Calculated properties

Crystal  Symmetry  Case  Method  Remark  Result
AgCd$_{2}$GaSe$_{4}$(010)  Cm, monoclinic  4.2 Å film  r²SCAN  -  ionization potential (IP) 5.86 eV
MnFe$_{4}$Co$_{2}$Ni  I4/mmm, tetragonal  neutral $\mathrm{V_{Mn}}$ defect, 32-atom cell, from the pure elements  PBEsol  -  formation energy 1.33 eV
VP$_{4}$(001)  C2/m, monoclinic  9.8 Å film  PBEsol  -  γ$_{surf}$ 1.54 J/m²
Li$_{9}$Sb$_{2}$As  Immm, orthorhombic  -  MACE-MPA-0 (machine-learned potential)  -  E$_{form}$ -0.65 eV/atom
Ta$_{3}$Mo  I4/mmm, tetragonal  -  HSE06  doubtful: it includes the strain energy of another functional's geometry  E$_{form}$ -0.08 eV/atom
TiCo$_{2}$Si  -  (110)-cut slab, about 8 Å thick, with Fe for the outermost Co  PBEsol  doubtful  electronic DOS in a window of about ±0.2 eV centered on the Fermi energy 0.769 states/eV per atom
AlZrTaO6  P42nm  -  HSE06  -  calculated largest eigenvalue gap in the neighborhood of the Fermi level 4.470 eV; calculated gap between the highest occupied and lowest unoccupied levels 4.470 eV
NbCu$_{2}$(110)  I4/mmm, tetragonal  9.6 Å film  r2SCAN+SOC  -  electronic DOS in a window of about ±0.2 eV centered on the Fermi energy 0.716 states/eV per atom